C10H10CaO8S2 (space group P-1) / r2SCAN + spin-orbit coupling / energy separation of the spin-split valence bands 0.00 meV / α (VB spin splitting) 0.00 eV Å / SOC-induced conduction-band spin splitting 0.00 meV / SOC-induced spin-splitting parameter α (conduction band) 0.00 eV Å
orthorhombic indium(I) fluoride (space group Pbcm, no. 57) / r2SCAN + spin-orbit coupling / energy separation of the spin-split valence bands 0.00 meV / α (VB spin splitting) 0.00 eV Å / SOC-induced conduction-band spin splitting 0.00 meV / SOC-induced spin-splitting parameter α (conduction band) 0.00 eV Å
orthorhombic rubidium lithium calcium chloride (Rb₂LiCaCl₅) (space group Cmc2₁, no. 36) / r2SCAN + spin-orbit coupling / energy separation of the spin-split valence bands 0.00 meV / SOC-induced conduction-band spin splitting 0.00 meV
monoclinic C₁₆H₈Br₂N₂ (space group Cc, no. 9) / r2SCAN + spin-orbit coupling / energy separation of the spin-split valence bands 8 meV / SOC-induced conduction-band spin splitting 1 meV
C6H4BrNO2Pb (space group C2/c) / r2SCAN + spin-orbit coupling / energy separation of the spin-split valence bands 0.00 meV / α (VB spin splitting) 0.00 eV Å / SOC-induced conduction-band spin splitting 0.00 meV / SOC-induced spin-splitting parameter α (conduction band) 0.00 eV Å
triclinic C₃₂H₂₂Cl₂N₂O₄Pd (space group P1̄, no. 2) / r2SCAN + spin-orbit coupling / energy separation of the spin-split valence bands 0.00 meV / α (VB spin splitting) 0.00 eV Å / SOC-induced conduction-band spin splitting 0.00 meV / SOC-induced spin-splitting parameter α (conduction band) 0.00 eV Å
orthorhombic rubidium titanium niobium oxide (RbTiNbO₅) (space group Pnma, no. 62) / r2SCAN + spin-orbit coupling / energy separation of the spin-split valence bands 0.00 meV / α (VB spin splitting) 0.00 eV Å / SOC-induced conduction-band spin splitting 0.00 meV / SOC-induced spin-splitting parameter α (conduction band) 0.00 eV Å
trigonal lanthanum bismuth oxide (La₂Bi₄O₉) (space group P3̄c1, no. 165) / r2SCAN + spin-orbit coupling / energy separation of the spin-split valence bands 0.00 meV / α (VB spin splitting) 0.00 eV Å / SOC-induced conduction-band spin splitting 0.00 meV / SOC-induced spin-splitting parameter α (conduction band) 0.00 eV Å